Within r²SCAN, the (310) surface of cubic strontium molybdate(IV) (top layer 2 O, then SrMoO) is found to have a work function of 3.22 eV.
Within r2SCAN+rVV10, the (010) surface of SnAg2Se3 [Imm2, No. 44] (top layer AgSe, then SnSe) is found to have a work function of 5.11 eV.